Calculated properties

Compound	Space group	System	Method	Remark	Result
α-Al2O3	-	Ga_Al–Y_Al, -1 charge state, S = 1/2, symmetry close to C1	HSE06	this charge is never the stable one	total spin population on the Al atoms 0.03 electrons; total spin population on the Ga atoms 0.41 electrons; total spin population on the O atoms 0.49 electrons; total spin population on the Y atoms 0.07 electrons
wurtzite AlN	P63mc	S on N's site next to a vacancy of N, charge +1, spin 1/2, about C1 symmetry	HSE06	-	total spin population on the Al atoms 0.71 electrons; total spin population on the N atoms 0.28 electrons; total spin population on the S atoms 0.01 electrons